DFT results

Compound	Symmetry	Theory	Result
Ni3Pt4Al2	C2/m	DFT-r2SCAN	resistivity × MFP, worst axis 16.1 ×10⁻¹⁶ Ω m²; spin polarization of the current 59 %
Sr6CaSn(BO3)6	R-3	DFT-r2SCAN	number of 5s electrons per tin atom in filled states 0.6; occupied Sn 5s band centre relative to the VBM -7.65 eV; number of 5p electrons per tin atom in filled states 1.0; occupied Sn 5p band centre relative to the VBM -5.16 eV; number of 2p electrons per boron atom in filled states 1.1; occupied B 2p band centre relative to the VBM -3.96 eV